DFT results

Q: What does DFT (r2SCAN) give for CoNi [Pmmn, no. 59]?
A: The average QTAIM charge of Co is 0.09 e and the average QTAIM charge of Ni is -0.09 e.

Task: estimate the DFT (r2SCAN) result for Pt2AlCrO8 [Immm].
Answer: shear modulus of elasticity 110 GPa, Young's modulus (Y) 287 GPa, Poisson ratio 0.31, mass density 8.27 g/cc, B 249 GPa and universal anisotropy index A^U 3.1